Simulation summary

[HSE06] YSc4N5 (I4/m), (100) face, t_film = 14.4 Å: electron affinity = 2.73 eV
[r2SCAN] CsSnS3 (P-1), (110) face, t_film = 10.8 Å: electron affinity = 3.18 eV
[PBEsol] hexagonal LaBr3, (0001) face, t_film = 15.6 Å: electron affinity = 3.41 eV
[HISS] CuAlTe2 (Pm), isolated sheet, number of layers: 2: electron affinity = 3.09 eV
[HSE06] Rb2NiH4 (I4/mmm), (100) face, t_film = 8.8 Å: electron affinity = 1.73 eV
[LDA] ordered Mg0.5Cd0.5S (P-4m2), (100) face, t_film = 18.3 Å: electron affinity = 4.39 eV
[r2SCAN] pyrite-type PbO2, (110) face, t_film = 5.7 Å: electron affinity = 6.46 eV
[r2SCAN] BaMgF4, slab cut parallel to the (010) plane, roughly 7 Å in thickness, outermost F sites occupied by Cl: electron affinity = 2.89 eV
[PBEsol] Rb2CdF2Cl2 (I4/mmm), (100) face, t_film = 6.9 Å: electron affinity = 2.39 eV
[HSE06] K2PdF3Br (Amm2), (010) face, t_film = 9.9 Å: electron affinity = 3.20 eV
[HSE06] Ga4TeSeS2, As replacing Se in a sheet, 1 in every 4 substituted (remark: doubtful): electron affinity = 5.09 eV
[r2SCAN] K3LaF6 (C2/m), (010) face, t_film = 13.3 Å: electron affinity = 1.42 eV
[HLE16] Sr2CaO3 (P-3m1), (10-10) face, t_film = 9.2 Å: electron affinity = 2.08 eV
[HISS+SOC] YAuO (P4/nmm), (100) surface, 7.6 Å film: electron affinity = 3.26 eV
[r2SCAN+rVV10] In3Ga3SSe5, Zn replacing Ga (next to 1 In, 2 S and 1 Se) in a sheet, 1 in every 9 substituted: electron affinity = 5.55 eV
[mBEEF] KHS (R3m), (11-20) face, t_film = 7.4 Å: electron affinity = 1.59 eV
[r2SCAN] SrMg2As2 (P-3m1), (10-11) face, t_film = 6.8 Å: electron affinity = 2.00 eV
[HSE12s] ScBi3O6 (P21/c), (010) face, t_film = 12.3 Å (remark: doubtful: the cell may not be fully relaxed): electron affinity = 2.81 eV
[HISS] BiSb3Te6 (P21/m), (010) surface, 4.3 Å film: electron affinity = 3.90 eV
[HSE06] Cs2Rb2OAt2 (I4/mmm), (100) face, t_film = 8.5 Å: electron affinity = 1.86 eV
[r2SCAN+D3(BJ)] Sn2ZnO3 (Pmmn), sheet, 2 layers: electron affinity = 3.06 eV
[mBEEF] BeZnTe2, slab cut parallel to the (010) plane, ~8 Å slab cut parallel to the {11-20} planes of the hexagonal parent structure: electron affinity = 3.18 eV
[HSE06] NaBeP (P63/mmc), (11-20) surface, 5.5 Å film: electron affinity = 2.83 eV
[r2SCAN] AcZnPO (P4/nmm), (100) face, t_film = 6.1 Å: electron affinity = 2.85 eV
[LDA] Na5InO4 (Pmmn), (010) face, t_film = 3.8 Å: electron affinity = 2.90 eV
[LDA] α-Zr2N2S, (11-20) face, t_film = 5.4 Å: electron affinity = 3.61 eV
[LDA] clinopyroxene NaScGe2O6, (001) face, t_film = 10.7 Å: electron affinity = 4.28 eV
[rSCAN] Pb5STe4 (R-3m), (11-20) surface, 4.5 Å film: electron affinity = 3.48 eV
[r2SCAN] KScSe2 (R-3m), (11-20) face, t_film = 7.9 Å: electron affinity = 2.67 eV
[r2SCAN] ordered Sn0.5Ge0.5Se2 (P-42c), (101) face, t_film = 15.1 Å: electron affinity = 4.79 eV
[r2SCAN] SbS2, Te substituting for S (next to 1 Sb) in a sheet, 1 in 20 (remark: doubtful): electron affinity = 3.41 eV
[rVV10] HfW2O8 (P-3m1), isolated sheet, number of layers: 3: electron affinity = 5.39 eV